With r²SCAN with spin–orbit coupling, we obtain for conduction electrons in C₆H₁₀CdCl₄N₂ in P2₁/c a maximum S²σ/τ at 300 K of 4.8 ×10¹⁰ W/(m K² s), a maximum S²σ/τ at 600 K of 7.8 ×10¹⁰ W/(m K² s) and a maximum S²σ/τ at 900 K of 8.6 ×10¹⁰ W/(m K² s).

Calculations on holes in SrSnTe2 in P4/mmm with r²SCAN with spin–orbit coupling (remark: The undoped crystal's own electrons and holes change the coefficient by 10 μV/K or more up to 10¹⁸ per cm³ at 600 K and up to 10¹⁹ at 900 K, and the second set's often at heavier doping and lower temperature too. Those values hang on the gap, and on giving electrons and holes the same relaxation time. r2SCAN usually makes a gap too narrow. HSE06 gives these bands a gap of 0.50 eV) yield a maximum power factor per unit relaxation time (PF/τ) for Seebeck magnitudes ≥ 100 μV/K at 300 K of 2.4 ×10¹⁰ W/(m K² s), a maximum power factor per unit relaxation time (PF/τ) for Seebeck magnitudes ≥ 100 μV/K at 600 K of 44 ×10¹⁰ W/(m K² s) and a maximum power factor per unit relaxation time (PF/τ) for Seebeck magnitudes ≥ 100 μV/K at 900 K of 88 ×10¹⁰ W/(m K² s).

With HSE06 with spin–orbit coupling, we obtain for hole-type charge carriers in Ba₂YAg₅S₆ in C2/m a maximum S²σ/τ at 300 K of 3.9 ×10¹⁰ W/(m K² s), a maximum S²σ/τ at 600 K of 8.7 ×10¹⁰ W/(m K² s) and a maximum S²σ/τ at 900 K of 16 ×10¹⁰ W/(m K² s).

Calculations on hole-type charge carriers in Ag₂GeTe₃ in Cmc2₁ with HSE06 with spin–orbit coupling yield a maximum power factor per unit relaxation time (PF/τ) for Seebeck magnitudes ≥ 100 μV/K at 300 K of 3.3 ×10¹⁰ W/(m K² s).

With HSE06 with spin–orbit coupling, we obtain for hole-type charge carriers in WC-type NbN a maximum power factor per unit relaxation time (PF/τ) for Seebeck magnitudes ≥ 100 μV/K at 900 K of 57 ×10¹⁰ W/(m K² s).

Calculations on electrons in AgMg2AlSe4 in I-42m with HSE06 with spin–orbit coupling yield a maximum S²σ/τ at 300 K of 1.8 ×10¹⁰ W/(m K² s), a maximum S²σ/τ at 600 K of 4.9 ×10¹⁰ W/(m K² s) and a maximum S²σ/τ at 900 K of 8.7 ×10¹⁰ W/(m K² s).

Calculations on hole-type charge carriers in δ-Sb₂Te with r²SCAN with spin–orbit coupling (remark: The undoped crystal's own electrons and holes change the coefficient by 10 μV/K or more up to 10¹⁹ per cm³ at 300 K, up to 10²⁰ at 600 K and up to 10²⁰ at 900 K, and the second set's often at heavier doping and lower temperature too. Those values, of which some even have their sign reversed, hang on the gap, and on giving electrons and holes the same relaxation time. r2SCAN usually makes a gap too narrow) yield a maximum power factor per unit relaxation time (PF/τ) for Seebeck magnitudes ≥ 100 μV/K at 300 K of 13 ×10¹⁰ W/(m K² s) and a maximum power factor per unit relaxation time (PF/τ) for Seebeck magnitudes ≥ 100 μV/K at 600 K of 24 ×10¹⁰ W/(m K² s).

Calculations on conduction electrons in Sr₂Ca₂Bi₂S in I4/mmm with r²SCAN with spin–orbit coupling (remark: The undoped crystal's own electrons and holes change the coefficient by 10 μV/K or more up to 10¹⁸ per cm³ at 900 K, and the second set's often at heavier doping and lower temperature too. Those values hang on the gap, and on giving electrons and holes the same relaxation time. r2SCAN usually makes a gap too narrow) yield a maximum S²σ/τ at 300 K of 5.7 ×10¹⁰ W/(m K² s), a maximum S²σ/τ at 600 K of 18 ×10¹⁰ W/(m K² s) and a maximum S²σ/τ at 900 K of 33 ×10¹⁰ W/(m K² s).

With r²SCAN with spin–orbit coupling, we obtain for conduction electrons in ScNbCo₂Bi₂ in Pmn2₁ (remark: The undoped crystal's own electrons and holes change the coefficient by 10 μV/K or more up to 10¹⁸ per cm³ at 600 K and up to 10¹⁹ at 900 K, and the second set's often at heavier doping and lower temperature too. Those values hang on the gap, and on giving electrons and holes the same relaxation time. HSE06 gives these bands a gap of 1.01 eV) a maximum S²σ/τ at 300 K of 16 ×10¹⁰ W/(m K² s), a maximum S²σ/τ at 600 K of 37 ×10¹⁰ W/(m K² s) and a maximum S²σ/τ at 900 K of 50 ×10¹⁰ W/(m K² s).

Calculations on conduction electrons in PtTiO₄ in I4₁md with HSE06 with spin–orbit coupling yield a maximum S²σ/τ at 300 K of 7.7 ×10¹⁰ W/(m K² s), a maximum S²σ/τ at 600 K of 18 ×10¹⁰ W/(m K² s) and a maximum S²σ/τ at 900 K of 30 ×10¹⁰ W/(m K² s).

With HSE06 with spin–orbit coupling, we obtain for conduction electrons in loellingite FeAs₂ a maximum S²σ/τ at 300 K of 12 ×10¹⁰ W/(m K² s), a maximum S²σ/τ at 600 K of 36 ×10¹⁰ W/(m K² s) and a maximum S²σ/τ at 900 K of 66 ×10¹⁰ W/(m K² s).

Calculations on electrons in β-SnF2 in P212121 with r²SCAN with spin–orbit coupling yield a maximum S²σ/τ at 300 K of 12 ×10¹⁰ W/(m K² s), a maximum S²σ/τ at 600 K of 34 ×10¹⁰ W/(m K² s) and a maximum S²σ/τ at 900 K of 55 ×10¹⁰ W/(m K² s).

Calculations on hole-type charge carriers in Y₄O₄S₃ in Amm2 with HSE06 with spin–orbit coupling yield a maximum S²σ/τ at 300 K of 6.6 ×10¹⁰ W/(m K² s), a maximum S²σ/τ at 600 K of 18 ×10¹⁰ W/(m K² s) and a maximum S²σ/τ at 900 K of 31 ×10¹⁰ W/(m K² s).

With HSE06 with spin–orbit coupling, we obtain for hole-type charge carriers in Sr₂PdTiO₆ in I4/m a maximum S²σ/τ at 300 K of 25 ×10¹⁰ W/(m K² s), a maximum S²σ/τ at 600 K of 53 ×10¹⁰ W/(m K² s) and a maximum S²σ/τ at 900 K of 68 ×10¹⁰ W/(m K² s).

Calculations on hole-type charge carriers in CsGa₇ in R3̄m with r²SCAN with spin–orbit coupling (remark: The undoped crystal's own electrons and holes change the coefficient by 10 μV/K or more up to 10²⁰ per cm³ at 300 K, up to 10²⁰ at 600 K and up to 10²⁰ at 900 K, and the second set's often at heavier doping and lower temperature too. Those values, of which some even have their sign reversed, hang on the overlap, and on giving electrons and holes the same relaxation time. r2SCAN can close a real gap. HSE06 gives these bands no gap) yield a maximum S²σ/τ at 300 K of 0.086 ×10¹⁰ W/(m K² s), a maximum S²σ/τ at 600 K of 0.037 ×10¹⁰ W/(m K² s) and a maximum S²σ/τ at 900 K of 0.0061 ×10¹⁰ W/(m K² s).

Calculations on holes in MgNi3B2 in P6422 with r²SCAN with spin–orbit coupling (remark: The undoped crystal's own electrons and holes change the coefficient by 10 μV/K or more up to 10²¹ per cm³ at 300 K, up to 10²¹ at 600 K and up to 10²¹ at 900 K, and the second set's often at heavier doping and lower temperature too. Those values hang on the overlap, and on giving electrons and holes the same relaxation time. r2SCAN can close a real gap) yield a maximum S²σ/τ at 300 K of 14 ×10¹⁰ W/(m K² s), a maximum S²σ/τ at 600 K of 21 ×10¹⁰ W/(m K² s) and a maximum S²σ/τ at 900 K of 13 ×10¹⁰ W/(m K² s).

Calculations on conduction electrons in ZnBeSe₂ in Pmn2₁ with r²SCAN with spin–orbit coupling yield a maximum S²σ/τ at 300 K of 24 ×10¹⁰ W/(m K² s), a maximum S²σ/τ at 600 K of 65 ×10¹⁰ W/(m K² s) and a maximum S²σ/τ at 900 K of 110 ×10¹⁰ W/(m K² s).

With HSE06 with spin–orbit coupling, we obtain for hole-type charge carriers in Ag₂CdSnSeS₃ in Cm a maximum power factor per unit relaxation time (PF/τ) for Seebeck magnitudes ≥ 100 μV/K at 300 K of 9.3 ×10¹⁰ W/(m K² s).

Calculations on conduction electrons in Ca₅ZnO₆ in C2/m with HSE06 with spin–orbit coupling yield a maximum power factor per unit relaxation time (PF/τ) for Seebeck magnitudes ≥ 100 μV/K at 900 K of 13 ×10¹⁰ W/(m K² s).

With r²SCAN with spin–orbit coupling, we obtain for conduction electrons in SrYAgTe₂S in Cmcm (remark: The undoped crystal's own electrons and holes change the coefficient by 10 μV/K or more up to 10¹⁸ per cm³ at 900 K, and the second set's often at heavier doping and lower temperature too. Those values hang on the gap, and on giving electrons and holes the same relaxation time. r2SCAN usually makes a gap too narrow. HSE06 gives these bands a gap of 1.39 eV) a maximum S²σ/τ at 300 K of 3.4 ×10¹⁰ W/(m K² s), a maximum S²σ/τ at 600 K of 10 ×10¹⁰ W/(m K² s) and a maximum S²σ/τ at 900 K of 20 ×10¹⁰ W/(m K² s).

With r²SCAN with spin–orbit coupling, we obtain for hole-type charge carriers in Cu₂HgSiTe₂S₂ in C2 (remark: The undoped crystal's own electrons and holes change the coefficient by 10 μV/K or more up to 10¹⁸ per cm³ at 600 K and up to 10¹⁹ at 900 K, and the second set's often at heavier doping and lower temperature too. Those values, of which some even have their sign reversed, hang on the gap, and on giving electrons and holes the same relaxation time. r2SCAN usually makes a gap too narrow. HSE06 gives these bands a gap of 0.96 eV) a maximum power factor per unit relaxation time (PF/τ) for Seebeck magnitudes ≥ 100 μV/K at 300 K of 4.4 ×10¹⁰ W/(m K² s).

Calculations on hole-type charge carriers in AlSiS in R3̄m with HSE06 with spin–orbit coupling yield a maximum S²σ/τ at 300 K of 10 ×10¹⁰ W/(m K² s), a maximum S²σ/τ at 600 K of 21 ×10¹⁰ W/(m K² s) and a maximum S²σ/τ at 900 K of 31 ×10¹⁰ W/(m K² s).

Calculations on conduction electrons in YIrGe₂ in Immm with r²SCAN with spin–orbit coupling (remark: The undoped crystal's own electrons and holes change the coefficient by 10 μV/K or more up to 10²⁰ per cm³ at 300 K, up to 10²¹ at 600 K and up to 10²¹ at 900 K, and the second set's often at heavier doping and lower temperature too. Those values hang on the overlap, and on giving electrons and holes the same relaxation time. HSE06 gives these bands no gap) yield a maximum S²σ/τ at 300 K of 0.49 ×10¹⁰ W/(m K² s), a maximum S²σ/τ at 600 K of 1.7 ×10¹⁰ W/(m K² s) and a maximum S²σ/τ at 900 K of 2.2 ×10¹⁰ W/(m K² s).

With HSE06 with spin–orbit coupling, we obtain for conduction electrons in K₂CuAs in Cmcm a maximum S²σ/τ at 300 K of 4.7 ×10¹⁰ W/(m K² s), a maximum S²σ/τ at 600 K of 17 ×10¹⁰ W/(m K² s) and a maximum S²σ/τ at 900 K of 33 ×10¹⁰ W/(m K² s).